1. 4H-germanium, +2% biaxial strain in the (0001) plane: PBEsol mean in-plane normal stress in the tension-positive convention 2.950 GPa
2. gamma-cobalt orthosilicate, -3% biaxial strain in the (001) plane: PBE (remark: doubtful) mean in-plane normal stress in the tension-positive convention -11.41 GPa
3. BiSbTe2 (P3m1), -3.6% biaxial strain in the (0001) plane: PBE+D3 mean in-plane normal stress in the tension-positive convention -2.758 GPa
4. ordered Sn0.2Ge0.4Si0.4 (Cm), -3% biaxial strain in the (100) plane, other dimensions held: PBEsol mean in-plane normal stress in the tension-positive convention -6.043 GPa